Calculated properties

Li2Pt7Pd7 in Cm, No. 8 | PET-OMat-S (machine-learned potential) | arithmetic mean of the Voigt and Reuss shear moduli 58.20 GPa | isotropic Young's modulus in the Voigt–Reuss–Hill (VRH) scheme 156.8 GPa | Poisson's ratio (Hill) 0.347 | aggregate compressional wave velocity VP 4.116 km s⁻¹ | transverse acoustic velocity vT in polycrystalline form 1.990 km s⁻¹ | Debye temperature from elastic constants 270.0 K
InGa3Al2N6 in Cm, No. 8 | PET-MAD-S 1.6 (machine-learned potential) | arithmetic mean of the Voigt and Reuss shear moduli 103.3 GPa | isotropic Young's modulus in the Voigt–Reuss–Hill (VRH) scheme 261.7 GPa | Poisson's ratio (Hill) 0.267 | Vickers hardness HV from an empirical formula 15.60 GPa | aggregate compressional wave velocity VP 7.709 km s⁻¹ | transverse acoustic velocity vT in polycrystalline form 4.347 km s⁻¹
LaScO3 in P21/m, No. 11 | MACE-MPA-0 (machine-learned potential) | arithmetic mean of the Voigt and Reuss shear moduli 43.85 GPa | isotropic Young's modulus in the Voigt–Reuss–Hill (VRH) scheme 114.2 GPa | Poisson's ratio (Hill) 0.302 | aggregate compressional wave velocity VP 5.712 km s⁻¹ | transverse acoustic velocity vT in polycrystalline form 3.044 km s⁻¹ | Debye temperature from elastic constants 399.6 K
Be2Ir4GaAl in R-3m, No. 166 | PET-OMat-S (machine-learned potential) | arithmetic mean of the Voigt and Reuss shear moduli 111.2 GPa | isotropic Young's modulus in the Voigt–Reuss–Hill (VRH) scheme 288.3 GPa | elastic modulus C11 379.7 GPa | elastic modulus C12 160.2 GPa | elastic modulus C13 169.9 GPa | elastic modulus C33 363.7 GPa